TaNb3Mn2Ru6 [I4mm] by AM05 (remark: doubtful: it includes the strain energy of another functional's geometry) → mixing energy relative to Ta2MnRu3 and Nb2MnRu3 in the P4/mmm structure -0.019 meV/atom